Calculated properties

According to PET-MAD-S 1.6 (machine-learned potential), the (100) facet of orthorhombic AgInS2 (10.5 Å film) has a surface energy of 0.4 J/m².
According to PBEsol+SOC, the (110) facet of Ca2Cr3O8 in C2/m (5.1 Å film) has a surface energy of 0.7 J/m².
At the PET-MAD-S 1.6 (machine-learned potential) level, the (110) surface of ThSb in Pm-3m (16.2 Å film) shows a surface energy of 0.8 J/m².
According to DFT-LDA, the (110) facet of RbCdGeAs2 in P-1 (12.5 Å film) (remark: doubtful: it includes the strain energy of another functional's geometry) has a surface energy of 0.4 J/m².
At the DFT-LDA level, the (100) facet of BaZrN2 in P4/nmm (10.3 Å film) (remark: doubtful: it includes the strain energy of another functional's geometry) shows a surface energy of 1.2 J/m².
At the optPBE-vdW level, the (001) facet of Nb4CrN5 in I4/m (8.6 Å film) (remark: doubtful: it includes the strain energy of another functional's geometry) shows a surface energy of 1.4 J/m².
According to HSE06 hybrid DFT, the (100) surface of CaMg5Ga2 in Immm (10.1 Å film) (remark: doubtful: it includes the strain energy of another functional's geometry) has a surface energy of 0.8 J/m².
At the r2SCAN+D3(BJ)-ATM level, the (100) facet of Mg2Cd2ZnS5 in Imm2 (6.0 Å film) shows a surface energy of 0.7 J/m².